Simulation summary

With PBEsol+D3, we obtain for the (11-20) surface of wurtzite InP in P63mc (10.4 Å film) a VBM depth below vacuum of 5.39 eV. As measured, InP (F-43m) has an ionisation energy of 5.7 eV (photoemission threshold). With DFT (PBE), we obtain for Zn substituting for Al (4-fold site) in SrAl4 in I4/mmm (1 in 20) (remark: doubtful: it includes the strain energy of another functional's geometry) a ΔE_sub of -0.09 eV. Calculations on the TaIrSi2 (100) surface in #31 (10.3-Å-thick slab) with PET-MAD-S 1.6 (machine-learned potential) yield a surface energy of 1.53 J m⁻². With DFT (PBEsol), we obtain for a neutral Ir self-interstitial (Ir_i) in face-centered cubic iridium (calculated in a cell of 27 atoms) (remark: doubtful: the k-mesh, or the interpolation on it, may be too coarse) a DOS near EF (about ±0.4 eV) of 0.910 states/eV per atom. With PET-OMat-S (machine-learned potential), we obtain for a neutral Si vacancy (site 8 of 8) in GeSi2 in P3m1 (48-atom cell, Ge-rich) an E_f of 2.57 eV. With PBE+D3(BJ), we obtain for a sheet of WPI in P63mc (3 layers) a cleavage energy of 1.42 J m⁻². With DFT (PBEsol), we obtain for the HfNb2 (11-20) surface in #164 (4.7-Å-thick slab) (remark: doubtful) a DOS near EF (about ±0.2 eV) of 1.371 states/eV per atom. With PET-OMat-S (machine-learned potential), we obtain for a Sn-on-Ga substitution (Sn_Ga) in IGZO (InGaZnO4) in #160 (1 out of 4) a ΔE_sub of 1.74 eV.